First-principles data

Crystal & System & Theory & Remark & Molecular ΔE_ads (negative for binding) [eV] \\
\hline
amorphous SiO2 with 4.1 OH per nm² & MoO2Cl2 adsorbed on a full inhibitor layer of 1,2,4-triazole (bound by triazole + OH* → C2H2N3* + H2O; 3.4 per nm²), 1.45 nm² cell & ωB97M-V//r2SCAN+rVV10 & not checked against measurements; one patch of a glass that a learned potential made; the slab has a lower form & -1.06 \\
clean W(110) surface & dicarbonyl(cyclopentadienyl)(ethyl)ruthenium adsorbed, in-plane cell area 1.13 nm² & r2SCAN+rVV10 & - & -4.51 \\
amorphous Al2O3 with 7.2 OH/nm² & H2 adsorbed on a full inhibitor layer of isopropanol (bound by iPrOH + OH* → C3H7O* + H2O; 3.6 per nm²), in-plane cell area 1.11 nm² & optB88-vdW//r2SCAN+rVV10 & r2SCAN+rVV10 missed its lab check on layers' densities and losses; one patch of a glass that a learned potential made; the slab has a lower form & -0.13 \\
clean Mo(110) surface & tetrakis(dimethylamido)hafnium adsorbed on a full inhibitor layer of (dimethylamino)trimethylsilane (bound by SiMe3(NMe2) → SiC5H14N* + ½ H2; 2.0 per nm²), in-plane cell area 1.54 nm² & r2SCAN+rVV10 & not checked against measurements & -0.64 \\
Cu2O(100) with 5.6 bridging OH/nm² (model of native copper oxide) & H2 adsorbed on a full inhibitor layer of ethanol (bound by EtOH + OH* → C2H5O* + H2O; 5.6 per nm²), in-plane cell area 1.43 nm² & rev-vdW-DF2//r2SCAN+rVV10 & r2SCAN+rVV10 missed its lab check on layers' densities and losses & -0.04 \\
hydroxylated monoclinic ZrO2(-111), with 4.5 bridging OH per nm² & tricarbonyl(trimethylenemethane)ruthenium adsorbed on a full inhibitor layer of acetylacetone (enol) (bound by Hacac + OH* → C5H7O2* + H2O; 3.0 per nm²), less one molecule per cell,, 1.33 nm² cell & HSE06-D3(BJ)//r2SCAN+rVV10 & not checked against measurements; the reference layer relaxed to a lower form & -0.67 \\
a-Si3N4 slab terminated by NH2 (4.3 nm⁻²) and NH (4.3 nm⁻²) & bis(ethylbenzene)molybdenum adsorbed on a full inhibitor layer of acetylacetone (enol) (bound by Hacac + NH2* → C5H7O2* + NH3; 3.4 per nm²), less one molecule per cell,, in-plane cell area 1.16 nm² & r2SCAN+rVV10 & not checked against measurements; crowded by its periodic images; one patch of a glass that a learned potential made; the slab has a lower form & -0.94 \\
bare TiSi2(001) in the C54 phase & HfCl4 adsorbed on a full inhibitor layer of aniline (bound by aniline → C6H6N* + H*; 4.5 per nm²), in-plane cell area 1.57 nm² & rev-vdW-DF2//r2SCAN+rVV10 & not checked against measurements; the slab has a lower form & -0.31 \\
amorphous HfO2 with 6.7 OH/nm² & tetrakis(dimethylamido)hafnium adsorbed on a full inhibitor layer of 1,2,4-triazole (bound by triazole + OH* → C2H2N3* + H2O; 4.2 per nm²), in-plane cell area 1.19 nm² & r2SCAN+rVV10 & not checked against measurements; one patch of a glass that a learned potential made & -1.33 \\
clean Ru(0001) surface & MoCl5 adsorbed on a full inhibitor layer of butylphosphonic acid (bound by BuPO3H2 → PC4H10O3* + ½ H2; 5.7 per nm²), less one molecule per cell,, in-plane cell area 1.57 nm² & optB88-vdW//r2SCAN+rVV10 & not checked against measurements; the adsorbed precursor is ionized, so this holds only at about one per cell; the reference layer relaxed to a lower form & -1.83 \\
amorphous TiO2 with 4.1 OH/nm² & tetraisopropoxohafnium adsorbed, in-plane cell area 1.46 nm² & r2SCAN+rVV10 & not checked against measurements; one patch of a glass that a learned potential made & -3.03 \\
bare TiN(100) surface & tetrakis(dimethylamido)zirconium adsorbed on a full inhibitor layer of butanethiol (bound by BuSH → C4H9S* + ½ H2; 5.6 per nm²), less one molecule per cell,, in-plane cell area 1.78 nm² & rev-vdW-DF2//r2SCAN+rVV10 & not checked against measurements; its electronic state is in doubt; the reference layer relaxed to a lower form & -0.54 \\